Within rev-vdW-DF2, trigonal ordered Cd0.5Zn0.5Te (space group P-3m1, #164) (remark: without LO-TO splitting) is found to have a highest phonon wavenumber at q = 0 (without LO–TO splitting) of 165 cm^-1. GaAl4Sb5 (space group Cm) was studied in PET-OMat-S (machine-learned potential) (remark: without LO-TO splitting), where its highest phonon wavenumber at q = 0 (without LO–TO splitting) equals 313 cm^-1. monoclinic Mg3Ni4Si3 (space group Pm, #6) was studied in SevenNet-0 (machine-learned potential) (remark: without LO-TO splitting), where its highest phonon wavenumber at q = 0 (without LO–TO splitting) equals 399 cm^-1. monoclinic AlGaIn2N4 (space group P21, #4) (+1.5% shear strain between [100] and [010]) was studied in PET-MAD-S 1.6 (machine-learned potential) (remark: without LO-TO splitting), where its highest phonon wavenumber at q = 0 (without LO–TO splitting) equals 715 cm^-1. Sn2SeO3 (space group R-3m) was studied in PBEsol (remark: without LO-TO splitting), where its highest phonon wavenumber at q = 0 (without LO–TO splitting) equals 532 cm^-1. trigonal BiSnCuAu (space group P3m1, #156) was studied in SevenNet-l3i5 (machine-learned potential) (remark: without LO-TO splitting), where its highest phonon wavenumber at q = 0 (without LO–TO splitting) equals 151 cm^-1. In2GaPAs2 (space group P3m1) (+1% uniaxial strain along [0001]) was studied in PBEsol (remark: without LO-TO splitting), where its highest phonon wavenumber at q = 0 (without LO–TO splitting) equals 311 cm^-1. Cs3RbPt2Cl12 (space group P-4m2) (+6.75% shear strain between [001] and [100]) was studied in r2SCAN (remark: without LO-TO splitting), where its highest phonon wavenumber at q = 0 (without LO–TO splitting) equals 333 cm^-1.